Simulation summary

Compound	Symmetry	Case	Theory	Result
NbRu<sub>2</sub>Al<sub>6</sub>	Fmmm	-	rVV10	N(E) within ~0.2 eV of E<sub>F</sub> 0.800 states/eV per atom; spin polarisation near the Fermi level -1.91 %; maximum local spin moment 0.380 μ_B
Cd2Ge2PBi2As	P1	-	PBEsol	N(E) within ~0.4 eV of E<sub>F</sub> 0.142 states/eV per atom
In<sub>3</sub>Ga<sub>2</sub>P<sub>4</sub>As	I-4m2	at p = 3 GPa	PBEsol	mean atomic volume 23 A^3/atom
C<sub>8</sub>H<sub>10</sub>N<sub>2</sub>O<sub>6</sub>	P1	-	HSE06+D3	theoretical lowest direct bandgap 4.571 eV